First-principles data

When an O atom (neighbours Ga at 1.84 Å (which has 4 O), In at 2.11 Å (5 O), In at 2.14 Å (5 O)) in glassy InGaZnO₄ (defect-free, quenched sample 3, 1 eV broadening, energy scale calibrated to ZnO's measured peak) is calculated with r2SCAN with half a core hole (remark: such values missed their lab check; a learned potential made the glass), the O K-edge onset energy (σ = 0.25 Mb) is 531.31 eV, the centre of gravity of the oxygen K-edge X-ray absorption spectrum over 528–548 eV is 538.90 eV, the O K-edge XANES peak energy (peak 1 of 2) is 538.9 eV and the O K-edge XAS peak position (peak 2 of 2) is 543.5 eV.